According to transition-state theory on r2SCAN+rVV10 (no better than guessing on published processes), the initial uptake of (cyclopentadienyl)tris(dimethylamido)zirconium with no inhibitor on W(110) (clean) vs. a-HfO$_2$ (6.7 OH nm⁻²) (precursor gas at 10 Pa) (remark: this method missed its lab check on sticking probabilities; first steps on ideal surfaces, not a film's selectivity; one patch of a glass that a learned potential made; this approach missed its lab check on selectivity; uptake on HfO2 may be too high; uptake on W(110) may be too high) has a log10 of the uptake rate on W(110) over that on HfO2 (150 °C) of 0.0, a log10 of the uptake rate on W(110) over that on HfO2 (250 °C) of 0.0 and a log10 of the uptake rate on W(110) over that on HfO2 (350 °C) of 0.0.

According to r2SCAN with a full core hole, the O atom (of those within 4 Å) whose 1s level changes most at an O vacancy (charge +2) in InGaZnO$_4$ (amorphous, low density, 5.53 g/cm³) (remark: such values missed their lab check; a learned potential made the glass; some sites include a lasting rearrangement of the glass) has a centroid of the O K-edge absorption (over 528 to 548 eV, with 1 eV broadening, calibrated to ZnO's measured peak, highest of 16 sites) of 539.15 eV, a scatter (1σ) of the centroid of the O K-edge absorption (over 16 sites) of 0.32 eV, a shift of the onset of the O K-edge absorption (relative to the same atom without the defect, mean over 16 sites) of -0.05 eV, a shift of the onset of the O K-edge absorption (relative to the same atom without the defect, lowest of 16 sites) of -1.15 eV, a shift of the onset of the O K-edge absorption (relative to the same atom without the defect, highest of 16 sites) of 0.72 eV and a scatter (1σ) of the shift of the onset of the O K-edge absorption (over 16 sites) of 0.56 eV.

At the ωB97M(2)//PBE0-D3(BJ) level, the gas-phase reaction SH2 → SH + H (remark: not checked against measurements) shows a bond dissociation enthalpy at 298 K of 380.5 kJ/mol.

At the rev-vdW-DF2 level, the reaction Rh(C2H4)2Cp(g) + 3/2 SiH2Cl2(g) → RhSi(s) + CpH(g) + 1/2 SiCl2(g) + 2 C2H4(g) + 2 HCl(g) (remark: this method missed its lab check, putting depositions too far uphill) shows an electronic reaction energy of 0.80 eV, a reaction free energy with each gas at 1 bar (200 °C) of -1.37 eV, a reaction free energy with each gas at 1 bar (300 °C) of -1.80 eV and a reaction free energy with each gas at 1 bar (400 °C) of -2.22 eV.

At the CCSD(T)//ωB97X-D3(BJ) level, the dissociation of an isolated AsOCl$_2$ molecule into AsOCl and Cl⁻ upon capture of a free electron (remark: not checked against measurements) shows a thermochemical threshold energy at 0 K of -2.39 eV.

According to DFT (r2SCAN), an O atom (of a hydroxyl; neighbours In at 2.13 Å (which has 6 O), In at 2.18 Å (6 O), In at 2.25 Å (6 O); H at 0.975 Å; 0.98 Å from the defect) at interstitial H (charge +1; as a hydroxyl; nearest metals In at 2.4 Å, In at 2.5 Å, In at 2.6 Å, Ga at 3.1 Å and In at 3.1 Å) in amorphous In-Ga-Zn oxide (In:Ga:Zn = 3:1:1) (remark: not checked against measurements; a learned potential made the glass; without the cell's charged background, about 0.2 eV higher per unit of positive charge; with the core hole its sign may differ) has an initial-state O 1s binding-energy shift (relative to its element's mean in the defect-free film) of 1.19 eV and an initial-state O 1s binding-energy shift (relative to the same atom without the defect) of 2.02 eV.

At the r2SCAN+rVV10 level, wurtzite-type GaN with magnesium substituted on 8.33% and zirconium on 8.33% of the cation sites (unstressed, disorder represented by a single Ga$_{40}$Mg$_4$Zr$_4$N$_{48}$ quasirandom cell) shows a mean Born effective charge of Ga (perpendicular to c) of 2.66 e, a mean Born effective charge of Ga (along c) of 2.79 e, a mean Born effective charge of Mg (perpendicular to c) of 1.87 e, a mean Born effective charge of Mg (along c) of 2.09 e, a mean Born effective charge of Zr (perpendicular to c) of 3.83 e and a mean Born effective charge of Zr (along c) of 4.27 e.

At the PBE0-D3(BJ) level, gaseous SnCl4(AsH3) shows a Sn-Cl distance (centre to ligand) of 2.293 Å, a Sn-As distance (centre to ligand) of 3.695 Å, an intrinsic atomic orbital charge on the central Sn of 1.29 e and a Bader charge on the central Sn of 2.07 e.